Simulation summary

compound & space group & method & lowest optical-branch frequency at the BZ center (negative for an imaginary mode) [cm-1] \\
\hline
Ga$_{5}$P$_{2}$Sb$_{3}$ & I$\bar{4}$m2 & r2SCAN meta-GGA & 50.74 \\
LaAlPAs & R3m & r2SCAN meta-GGA & -35.60 \\